When ScAuHg (P4/mmm) is calculated with HSE12s, the calculated E_gap is 0.00 eV.
When neptunium(III) iodide (P6_3/m) is calculated with HISS (remark: not the ground state), the calculated E_gap is 3.30 eV.
When Zr2V2B3 (C2/m) ((010)-plane biaxial strain: -1%) is calculated with DFT-PBEsol, the calculated E_gap is 0.00 eV.
When PbSn2ZnTe4 (P4mm) (at 6 GPa) is calculated with DFT-r2SCAN, the calculated E_gap is 0.00 eV.